Simulation summary

PBEsol on r²SCAN+rVV10 geometries run on (001)-oriented polar orthorhombic Hf0.5Zr0.5O2 (space group Pca2_1) between short-circuited titanium-terminated TiN(111) electrodes, 8 cation planes thick, ordered alloy, rock-salt TiN strained to fit the film, abrupt single-domain model, polarization counted from cubic fluorite, with 1/6 O added for each outermost cation at its top interface, at the top electrode (remark: the same calculation in r2SCAN+rVV10 missed its lab check; sensitive to spin; includes any change in the interface's bonding) finished: change in the electron barrier on polarization switching (pointing away from the electrode minus toward it) = 0.12 eV
r²SCAN+rVV10 run on a shorted capacitor of polar (Pca21) Hf0.5Zr0.5O2 (001) between Mo(110) electrodes, 8 cation planes thick, ordered alloy, bcc Mo strained to fit the film, abrupt single-domain model, polarization counted from cubic fluorite, with 1/2 O removed and 1/2 N added for each outermost cation at its top interface, at the bottom electrode (remark: this method missed its lab check; includes any change in the interface's bonding) finished: change in the electron barrier on polarization switching (pointing away from the electrode minus toward it) = 0.04 eV, effective screening length = 0.003 Å
RPBE on r²SCAN+rVV10 geometries run on wurtzite Al0.67Sc0.33N(0001) thin-film capacitor with its top and bottom Mo(110) electrodes shorted together, 8 cation planes thick, ordered alloy with zigzag chains of the rarer cation, bcc Mo strained to fit the film, abrupt single-domain model, with Pt in place of the metal of the electrode's first plane at its top interface, at the bottom electrode (remark: the same calculation in r2SCAN+rVV10 missed its lab check; an electrode reconstructed; includes any change in the interface's bonding) finished: change in the electron barrier on polarization switching (pointing away from the electrode minus toward it) = -0.27 eV